At the r2SCAN level, Hf on Al's site next to Mg on Al's site in wurtzite AlN (space group P63mc) (charge 0, atom: N with 2 Al at 1.86 Å, 1 Hf at 1.98 Å and 1 Mg at 2.07 Å, 2.0 Å from the defect) shows a net Bader charge on N in the ground state of -2.11 e and a defect-induced change in the Bader charge on nitrogen of 0.29 e.
According to rev-vdW-DF2//r2SCAN+rVV10, H-terminated Ge(110) (one H per top Ge atom) with 8.8 H per nm² additionally adsorbed (surface unit cell of 1.36 nm²) (remark: a rebuilt layer, which a real surface needn't reach; r2SCAN+rVV10 missed its lab check on level shifts) has a shift of the vacuum level from the unmodified surface, relative to the potential deep in the slab of 0.06 eV.
At the RPBE ΔSCF on r2SCAN+rVV10 geometries level, a Cl atom (bonded to 3 Ta of the surface) of reacted ClF3 (split into Cl (on Ta) and 3 × F (on Ta)) on bare Ta(110) (coverage 0.81 per nm²) (remark: not checked against measurements; other products may be lower) shows a shift in Cl 2p3/2 core ionisation energy (binding energy plus adsorbate-free surface work function) relative to chlorine attached to 3 F in ClF3 gas of -8.13 eV.
At the DD-PBE0 on HSE06 geometries level, In on Hf's site next to La on Hf's site in monoclinic HfO2 (space group P21/c) (charge -1, spin 1/2, about C1 symmetry, nucleus: La with 7 O at 2.24 to 2.48 Å, part of the defect, 4.42 Å from the atom with the most spin) (remark: this charge is never the stable one) shows a net unpaired spin inside the atomic Voronoi polyhedron of 0.024 electrons.
According to PBEsol on r2SCAN+rVV10 geometries, a substrate-free film of 6 cation layers cut parallel to (10-10) from a wurtzite-type ZnO crystal (P63mc) (2×1 cell, bare, 1 Mg_Zn per 34 Å² cell, dopants in the middle layers) (remark: not checked against measurements) has a solution energy (taking up rock-salt MgO and giving off wurtzite ZnO) of 0.192 eV per Mg and a vacuum-level step change abs(ΔE_vac(doped) − ΔE_vac(undoped)) of 0.01 eV.
At the HSE06 level, Si replacing Hf near the interface of an amorphous HfO2 layer on amorphous In3GaZn2O8 (6.2 Å from interface 1 in a-HfO2, coordinated by 6 O) (remark: one site in one model) shows a total spin magnetic moment (q = 0) of 0.00 μ_B, a shortest interatomic distance from the Si atom to a bonded neighbour, O, charge state 0 of 1.635 angstrom and a net atomic charge on the Si atom from IAO population analysis, charge state 0 of 1.70 e.
At the PBEsol on HSE06 geometries level, the (Hf_Zr–Ta_Zr) defect complex in monoclinic O2Zr (charge 0, spin 1/2, about C1 symmetry, nucleus: O with 3 Zr at 2.17 to 2.25 Å and 1 Ta at 2.23 Å, 2.23 Å from the atom with the most spin) shows a ¹⁷O A_iso of 2.37 MHz, a ¹⁷O anisotropic hfi parameter (A∥ − a)/2 of -1.36 MHz, an electric quadrupole interaction constant eQV_zz/h of O-17 of -1.46 MHz and a net unpaired spin inside the atomic Voronoi polyhedron of 0.025 electrons.
According to rev-vdW-DF2, the reaction Al(CH3CH(CH2)CH3)(EtCp)* → Al(EtCp)* + CH3CH(CH2)CH3* on Al-terminated NiAl(100) (remark: this method puts whole depositions too far uphill; an adsorbate's ring lies on the surface, and has nearly left its metal) has an energy of reaction with all species adsorbed separately of -0.34 eV.
At the HISS level, Sb on Hf's site in HfZrO4 (space group Pc) (net spin 1 μB at charge -2 and 0 μB at charge -3, in a metastable form at charge -3) (remark: one charge is never the lowest (negative U); the same atoms are lower as another defect; such values missed their lab check) shows a structural relaxation energy of the q = -2 state from the atomic positions of the q = -3 state of 1.29 eV, a S (q = -2, from the q = -3 geometry) of 39, an effective mode energy in charge state -2, one-dimensional -2/-3 configuration coordinate of 28 meV and an effective mode energy in charge state -3, one-dimensional -2/-3 configuration coordinate of 22 meV.
According to r2SCAN, the 60 Ga atoms in amorphous InGaO_x (In/Ga = 1/5) (quenched, defect-free, sample ID 6) (remark: such values missed their lab check; a learned potential made the glass) has a mean absolute ⁷¹Ga quadrupolar coupling constant C_Q over all sites of 15.8 MHz, a mean absolute ⁷¹Ga quadrupolar coupling constant C_Q over the 41 sites coordinated by 4 O atoms of 16.2 MHz and a mean absolute ⁷¹Ga quadrupolar coupling constant C_Q over the 19 sites coordinated by 5 O atoms of 14.9 MHz.
According to r2SCAN+rVV10//rev-vdW-DF2, the reaction Si3H8* → SiH3SiH2* + SiH3* on Ru/Si-terminated CsCl-type RuSi(110) precovered with 3.1 PF3 per nm² (0.97 nm² surface supercell) (remark: the same calculation in rev-vdW-DF2 missed its lab check on clean surfaces' barriers; an adsorbate has partly split; the saddle has no imaginary mode on a rigid slab; the barrier may be too low, as DFT didn't follow the whole path) has an activation energy of the reverse reaction from the separately adsorbed products of 2.14 eV.
At the HISS level, Cl_O in amorphous In-Ga-Zn-O (In:Ga:Zn = 1:3:6) (parent site O, CN = 4: Ga (1.84 Å), Zn (1.99, 2.01, 2.07 Å)) (remark: a learned potential made the glass; not checked against measurements; one site in one model) shows a Fermi level, counted upwards from the conduction band minimum, at which the ion takes two electrons and parts into a neutral O vacancy and a distant ion (charge +1) of 0.04 eV.